Formula & Space group & System & Theory & Result \\
\hline
Ti₂Cu₃ & #139 & (103) slab, Ti-terminated, with Cu and Cu beneath & DFT (r2SCAN) & electron work function 3.94 eV \\
C₁₀H₁₄Cd₂Cl₄CuN₄O₈ & #2 & - & r²SCAN+rVV10 & energy above the convex hull 169 meV/atom; cohesive energy per atom 4.46 eV/atom; mass per unit volume 2.43 g/cm3 \\